Simulation summary

At the HSE06 ΔSCF on r2SCAN+rVV10 geometries level, a surface Al atom (bonded to 5 O, and to F of the adsorbate; 2.0 Å below the adsorbate-free surface's top heavy atom) beside intact adsorbed SiMe3F on a-Al₂O₃ (7.2 OH/nm²) (0.90 nm⁻² coverage) (remark: its lab check passed, but had no case like this; one small patch, and a learned potential made the glass; the surface is metastable, as it has a lower form; its calibration, in a metal, may not carry over) shows an Al 2p3/2 BE (vs. E_vac of the adsorbate-free surface, one-point calibration to experiment) of 80.09 eV.